Calculated properties

compound  symmetry  functional  result
O6PaPbW  P-31c, #163  r2SCAN  lead 6s occupation number per atom 1.9; centroid of the occupied Pb 6s PDOS (E_VBM = 0) -8.01 eV; lead 6p occupation number per atom 0.8; centroid of the occupied Pb 6p PDOS (E_VBM = 0) -5.98 eV; protactinium 6d occupation number per atom 1.5; centroid of the occupied Pa 6d PDOS (E_VBM = 0) -6.33 eV
CoLa2N3  Immm, #71  r2SCAN  lanthanum 5d occupation number per atom 1.4; barycentre of the filled part of the La 5d band referenced to the Fermi energy -2.56 eV; lanthanum 4f occupation number per atom 0.2; barycentre of the filled part of the La 4f band referenced to the Fermi energy -1.80 eV; cobalt 3d occupation number per atom 7.2; barycentre of the filled part of the Co 3d band referenced to the Fermi energy -3.04 eV
Ca4GaSn3  Pmm2, #25  r2SCAN  tin 5p occupation number per atom 3.6; barycentre of the filled part of the Sn 5p band referenced to the Fermi energy -2.19 eV
Bi2Ge2Mg5  Cmce, #64  r2SCAN  bismuth 6p occupation number per atom 4.3; barycentre of the filled part of the Bi 6p band referenced to the Fermi energy -2.68 eV
Mo2NbTa  P4/mmm, #123  r2SCAN  tantalum 5d occupation number per atom 3.9; barycentre of the filled part of the Ta 5d band referenced to the Fermi energy -2.04 eV; niobium 4d occupation number per atom 4.2; barycentre of the filled part of the Nb 4d band referenced to the Fermi energy -2.08 eV; molybdenum 4d occupation number per atom 5.3; barycentre of the filled part of the Mo 4d band referenced to the Fermi energy -1.98 eV
AsCoS  Pmn21, #31  r2SCAN  cobalt 3d occupation number per atom 7.8; centroid of the occupied Co 3d PDOS (E_VBM = 0) -2.35 eV; arsenic 4s occupation number per atom 1.7; centroid of the occupied As 4s PDOS (E_VBM = 0) -11.45 eV; arsenic 4p occupation number per atom 3.3; centroid of the occupied As 4p PDOS (E_VBM = 0) -4.21 eV
C7H9CuMo3N5O10  P21/m, #11  r2SCAN+rVV10  copper 3d occupation number per atom 9.2; centroid of the occupied Cu 3d PDOS (E_VBM = 0) -2.22 eV; molybdenum 4d occupation number per atom 3.4; centroid of the occupied Mo 4d PDOS (E_VBM = 0) -4.71 eV; carbon 2p occupation number per atom 2.7; centroid of the occupied C 2p PDOS (E_VBM = 0) -4.69 eV
RaC2O4·H2O  C2/m  r2SCAN  hydrogen 1s occupation number per atom 0.4; centroid of the occupied H 1s PDOS (E_VBM = 0) -7.38 eV; carbon 2p occupation number per atom 1.9; centroid of the occupied C 2p PDOS (E_VBM = 0) -6.16 eV; oxygen 2p occupation number per atom 4.8; centroid of the occupied O 2p PDOS (E_VBM = 0) -3.22 eV
BiHfMg14  P-6m2, #187  r2SCAN  hafnium 5d occupation number per atom 4.1; barycentre of the filled part of the Hf 5d band referenced to the Fermi energy -1.05 eV; bismuth 6s occupation number per atom 1.9; barycentre of the filled part of the Bi 6s band referenced to the Fermi energy -11.50 eV; bismuth 6p occupation number per atom 4.7; barycentre of the filled part of the Bi 6p band referenced to the Fermi energy -3.35 eV
Mn2Pd6B  Fm-3m  r2SCAN  manganese 3d occupation number per atom 5.4; barycentre of the filled part of the Mn 3d band referenced to the Fermi energy -3.23 eV; palladium 4d occupation number per atom 9.3; barycentre of the filled part of the Pd 4d band referenced to the Fermi energy -3.09 eV; boron 2p occupation number per atom 2.3; barycentre of the filled part of the B 2p band referenced to the Fermi energy -5.25 eV
HfTiB3  Cmcm  r2SCAN  hafnium 5d occupation number per atom 3.0; barycentre of the filled part of the Hf 5d band referenced to the Fermi energy -3.80 eV; titanium 3d occupation number per atom 2.8; barycentre of the filled part of the Ti 3d band referenced to the Fermi energy -1.70 eV; boron 2p occupation number per atom 2.6; barycentre of the filled part of the B 2p band referenced to the Fermi energy -4.23 eV
C12H10CuN6S2  C2/c  r2SCAN+rVV10  copper 3d occupation number per atom 9.2; centroid of the occupied Cu 3d PDOS (E_VBM = 0) -3.03 eV; carbon 2p occupation number per atom 2.5; centroid of the occupied C 2p PDOS (E_VBM = 0) -5.44 eV; nitrogen 2p occupation number per atom 3.7; centroid of the occupied N 2p PDOS (E_VBM = 0) -5.23 eV